Calculated properties

crystal & system & functional & remark & oxygen-17 quadrupolar coupling C_Q [MHz] \\
\hline
amorphous indium gallium zinc oxide with an atomic ratio of In:Ga:Zn = 3:1:1 & O atom (bonded to 2 In and 2 Zn; 3.03 Å from the defect) at an O vacancy holding one H (charge +1; as H on metal; the missing O was bonded to 2 In and 2 Zn; nearest metals Zn at 1.5 Å, In at 2.2 Å, In at 2.3 Å, Zn at 2.3 Å and Zn at 3.4 Å) & HSE06 on r2SCAN geometries & such values missed their lab check; a learned potential made the glass & -2.28 \\